[r²SCAN+rVV10] AgHg2AlTe4 (Pc): magnetic moment per atom = 0.00 μ_B/atom
[r2SCAN] TlAuO2 (Imma): bulk modulus B_0 = 74 GPa
[r2SCAN] In2GeTe3 (Imm2): volume = 29.6 Å³/atom
[r2SCAN] Ge4SiO4Te2Se4 (I-4): enthalpy of formation = -1.04 eV atom⁻¹
[r²SCAN+rVV10] CaCdSi (F-43m), temperature: 300: κ_L along c at 300 K (r2SCAN-BTE) = 4.38 W/(m K)
[r2SCAN] NiIr3 (Pm-3m): enthalpy of formation = 0.07 eV atom⁻¹
[r²SCAN+U] CsCuVO4 (Pna21): enthalpy of formation = -1.92 eV atom⁻¹
[Boltzmann equation in r²SCAN+U] Ba6Ni5O15 (R32), temperature: 300 (remark: without scattering by spins): κ_l,avg (300 K, phonon BTE, r2SCAN+U) = 2.13 W/(m K), lattice thermal conductivity along the least conductive direction at 300 K (BTE, r2SCAN+U) = 1.92 W/(m K), κ_lat anisotropy ratio (max/min) at 300 K from BTE calculations using r2SCAN with a Hubbard U correction = 1.33